DFT results

Calculations on NdTm3S6 (space group P21/m, monoclinic) with r²SCAN yield an electron effective mass of 0.69 mₑ.

Calculations on FrCu2BrCl2 (space group P21/m) with r²SCAN+rVV10 yield an electron effective mass of 0.37 mₑ.

Calculations on NaPdAlF6 (space group P-31c, trigonal) with r²SCAN yield an electron effective mass of 31.00 mₑ.

Calculations on SrCaZnSbAs (space group Cmc21, orthorhombic) with r²SCAN+rVV10 yield an electron effective mass of 0.29 mₑ.

Calculations on MgGa2Se4 (space group R-3m, rhombohedral) with r²SCAN+rVV10 yield an electron effective mass of 0.15 mₑ.

With r²SCAN+U, we obtain for Sr2ZrVO6 (space group P21/c, monoclinic) an electron effective mass of 1.00 mₑ.

With r²SCAN, we obtain for CaTa2N4 (space group Cmcm, orthorhombic) an electron effective mass of 0.61 mₑ.

With r²SCAN+U+rVV10, we obtain for NiHfBr6 (space group P-31c, trigonal) an electron effective mass of 38.00 mₑ.

With r²SCAN, we obtain for Li2SrTiO4 (space group P3121, trigonal) an electron effective mass of 0.94 mₑ.

Calculations on Sr2BiInS5 (space group Cmc21, orthorhombic) with r²SCAN+rVV10 yield an electron effective mass of 0.33 mₑ.

Calculations on RbMnBrCl2 (space group R-3m, rhombohedral) with r²SCAN+U+rVV10 yield an electron effective mass of 3.90 mₑ.

Calculations on 2H-AuAlO2 with r²SCAN yield an electron effective mass of 0.59 mₑ.

With r²SCAN+U+rVV10, we obtain for NaAgVBr6 (space group C2) an electron effective mass of 2.20 mₑ.

With r²SCAN+rVV10, we obtain for Cs3TmBi2Se6 (space group C2/m) an electron effective mass of 0.48 mₑ.

With r²SCAN+U, we obtain for NiAuF6 (space group C2/c, monoclinic) an electron effective mass of 2.10 mₑ.

With r²SCAN+rVV10, we obtain for Sr(NH3)2Cl2 (space group C2/m) an electron effective mass of 0.48 mₑ.

With r²SCAN, we obtain for SrTiV2O8 (space group C2/c, monoclinic) an electron effective mass of 1.30 mₑ.

With r²SCAN, we obtain for MgSe2O7 (space group P-1, triclinic) an electron effective mass of 0.72 mₑ.

Calculations on SrPu2H8 (space group C2/m, monoclinic) with r²SCAN yield an electron effective mass of 25.00 mₑ.

Calculations on AlTe (space group C2/m, monoclinic) with r²SCAN+rVV10 yield an electron effective mass of 0.61 mₑ.

Calculations on BiAlV2O8 (space group P-3m1, trigonal) with r²SCAN yield an electron effective mass of 2.00 mₑ.

With r²SCAN, we obtain for ordered Rb0.25Na0.75NO3 (space group R32, rhombohedral) an electron effective mass of 2.60 mₑ.

Calculations on In4SnTe7 (space group Pmn21, orthorhombic) with r²SCAN+rVV10 yield an electron effective mass of 0.49 mₑ.

Calculations on La2HgO4 (space group C2/m) with r²SCAN yield an electron effective mass of 1.40 mₑ.

With r²SCAN+U, we obtain for LaMoO4 (space group C2/c, monoclinic) an electron effective mass of 1.30 mₑ.

With r²SCAN, we obtain for CmHPo (space group P-6m2, hexagonal) an electron effective mass of 0.56 mₑ.

Calculations on BaSmAgS3 (space group Cmcm, orthorhombic) with r²SCAN+rVV10 yield an electron effective mass of 0.70 mₑ.

With r²SCAN, we obtain for LiTaN2 (space group C2/c) an electron effective mass of 0.51 mₑ.

Calculations on ordered K2.5Na0.5OCl (space group Amm2, orthorhombic) with r²SCAN+rVV10 yield an electron effective mass of 0.44 mₑ.

With r²SCAN, we obtain for BiMgIrO6 (space group P-31c, trigonal) an electron effective mass of 1.10 mₑ.

Calculations on NaLiMgSe2 (space group P3m1) with r²SCAN yield an electron effective mass of 0.24 mₑ.

Calculations on Ca(SCN)2 (space group C2/c) with r²SCAN yield an electron effective mass of 1.90 mₑ.